Computed values

With GGA-PBEsol, we obtain for CsNa2VO4 (space group No. 121) (remark: doubtful) a mh* (harmonic average over directions) of 2.086 m₀.
With HSEsol, we obtain for ordered Na0.5K2.5P (space group No. 156) (remark: doubtful) a mh* (harmonic average over directions) of 1.591 m₀.
Calculations on ditantalum silicide (Ta2Si) (space group No. 140) with rev-vdW-DF2 yield a density of states N(E) averaged over approximately EF ± 0.2 eV of 0.556 states/eV per atom.
With r²SCAN, we obtain for Ba2AlO4 (space group No. 139) (using the Ba2InO4 cell parameters) an average nearest-neighbor distance of 2.197 Å and an avg. NN distance at the Al site (6 neighbors) of 2.028 Å.
With PBEsol+D3(BJ), we obtain for GeBiTe3 (space group No. 148) an average volume per atom of 30.5 A^3/atom.
With r²SCAN, we obtain for PbCd2SeTe2 (space group P3m1) (at 2 GPa) an a-axis lattice constant of 4.490 Å, a c of 23.86 Å, a mass per unit volume of 6.109 g/cm3 and an average nearest-neighbor distance of 2.781 Å.
With r2SCAN+rVV10, we obtain for GeSc2HfO6 (space group No. 187) a calculated electronic band gap of 0.00 eV.
With r2SCAN-L, we obtain for ordered Hg0.5Mg0.5S0.75Te0.25 (space group No. 99) (using the Hg2Cd2S3Te cell parameters) a density of states N(E) averaged over approximately EF ± 0.2 eV of 0.171 states/eV per atom.